Calculations on a Si atom (in Cl2Si; bonded to 2 Cl, and to O of the surface) of the adsorbed product of the step O-Si(nPr)Cl2* + H → O-SiCl2* + C3H8 (earlier: Si(nPr)Cl3 binds at O-H and loses Cl as HCl) on α-cristobalite SiO2(101) slab with single (Q3) silanols at a coverage of 4.9 nm⁻² (coverage 0.61 × 10¹⁴ cm⁻²) with PBEsol ΔSCF on r2SCAN+rVV10 geometries (remark: not checked against measurements; the product may have lower forms) yield a core-level Si 2p3/2 binding-energy shift (relative to Si bonded to C and 3 Cl in gaseous Si(nPr)Cl3) of -0.10 eV.